{"compound": "amorphous InGaZnO4 of low density (5.53 g/cm³)", "system": "Ga atom (bonded to 4 O at 1.80 to 1.90 Å), defect-free, quenched sample 7", "method": "r2SCAN with semicore states", "remark": "such values missed their lab check; a learned potential made the glass", "C_Q (e²qQ/h) of ⁷¹Ga [MHz]": 36.9}